mBJ run on monoclinic Cs2SrSnGeTe4 (space group No. 8) finished: electron effective mass m* = 0.40 m_0